Compound & Symmetry & Case & Theory & Remark & Result \\
\hline
indium monobismuthide (InBi) & P4/nmm, tetragonal & aluminum substituting for indium, 1 in 16 & r2SCAN & - & mean density of states in a window of roughly ±0.4 eV centred on E$_{F}$ 0.314 states/eV per atom \\
CoAl7 & P2/m & Ge substituting for Al (site 2 of 5), 14.3% Ge & revTPSS & - & mean density of states in a window of roughly ±0.4 eV centred on E$_{F}$ 0.427 states/eV per atom \\
Pd7InSb2As2 & C2/m & - & r2SCAN & - & mean density of states in a window of roughly ±0.4 eV centred on E$_{F}$ 0.328 states/eV per atom \\
Hf$_{3}$Si$_{2}$ & P4/mbm, tetragonal & - & HSE06 & - & mean density of states in a window of roughly ±0.4 eV centred on E$_{F}$ 0.500 states/eV per atom \\
trigonal HfTaS2Se2 & P3m1 & - & r2SCAN & - & mean density of states in a window of roughly ±0.4 eV centred on E$_{F}$ 0.336 states/eV per atom \\
Pt$_{9}$NbZr$_{2}$ & P4/mmm, tetragonal & neutral niobium-on-platinum antisite (site 4 of 4), 24-atom cell & r2SCAN & doubtful: the average over energy may be far from the value at the Fermi level itself, and can even change the other way & mean density of states in a window of roughly ±0.4 eV centred on E$_{F}$ 0.388 states/eV per atom \\
Cu$_{2}$Ag$_{3}$La$_{2}$ & C2/m, monoclinic & - & PBEsol & - & mean density of states in a window of roughly ±0.4 eV centred on E$_{F}$ 0.605 states/eV per atom \\
AlHf$_{2}$N & R-3m, rhombohedral & neutral aluminum self-interstitial, 28-atom cell & HISS & - & mean density of states in a window of roughly ±0.4 eV centred on E$_{F}$ 0.341 states/eV per atom \\
NiScGe & Pnma, orthorhombic & - & PBEsol & - & mean density of states in a window of roughly ±0.4 eV centred on E$_{F}$ 0.512 states/eV per atom \\
GaCu$_{6}$Au & P-6m2, hexagonal & - & LDA & - & mean density of states in a window of roughly ±0.4 eV centred on E$_{F}$ 0.273 states/eV per atom \\
Hf5Si3 & P63/mcm & Fe substituting for Si, 1 in 12 & HSE06 & - & mean density of states in a window of roughly ±0.4 eV centred on E$_{F}$ 0.369 states/eV per atom; spin polarization P close to the Fermi level -2.07 %; net spin magnetic moment per cell 2.83 μ_B; largest on-site spin moment 2.950 μ_B \\
NiAl$_{15}$Cu$_{8}$O$_{32}$ & R-3m, rhombohedral & - & optPBE-vdW & - & mean density of states in a window of roughly ±0.4 eV centred on E$_{F}$ 0.476 states/eV per atom; spin polarization P close to the Fermi level -66.77 %; largest on-site spin moment 0.610 μ_B \\
Nb$_{3}$HfC$_{4}$ & Cmmm, orthorhombic & tantalum substituting for niobium (site 1 of 2), 1 in 12 & r2SCAN & - & mean density of states in a window of roughly ±0.4 eV centred on E$_{F}$ 0.317 states/eV per atom \\
Sn$_{2}$Si$_{3}$ & Cm, monoclinic & - & SOGGA & - & mean density of states in a window of roughly ±0.4 eV centred on E$_{F}$ 0.106 states/eV per atom \\
triclinic CuWO4 & P-1 & Hf substituting for Cu, 1 in 4 & PBEsol & not the ground state; doubtful: two programs disagree under PBEsol & mean density of states in a window of roughly ±0.4 eV centred on E$_{F}$ 0.291 states/eV per atom; spin polarization P close to the Fermi level -53.11 %; net spin magnetic moment per cell 1 μ_B \\
SnHgLa$_{4}$Ag$_{2}$ & Pmmm, orthorhombic & lead substituting for tin, 1 in 4 & r²SCAN+rVV10+SOC & - & mean density of states in a window of roughly ±0.4 eV centred on E$_{F}$ 0.902 states/eV per atom \\